Calculated properties

ordered Cd0.2Zn0.8Se in I-4m2, tetragonal, wavelength: 580, thickness: 500, diameter: 5, bias: 0, gap: G0W0, bands: semilocal by a photodiode's simulation (drift-diffusion, with G0W0's gap and AMSET on r²SCAN's bands) -> QE at 580 nm 0.00 %, bandwidth-efficiency product (BEP) 0.00 GHz